| compound | case | theory | remark | energy of the heaped or upright form less the flat-lying form [eV] |
|---|---|---|---|---|
| 4-atom Ti cluster on bare TiN(111), ending in Ti | unreacted with the surface | RPBE | the same calculation in r2SCAN+rVV10 missed its lab check; the slab's magnetism may be an artefact | 1.87 |
| a 5-atom Cu cluster on Si(111), with one CH3 on each top Si atom | unreacted with the surface | r²SCAN+rVV10 | this method missed its lab check; may include a change of the surface itself; the program warned about an electronic state; the flat form may be barely stable, or a saddle | -0.27 |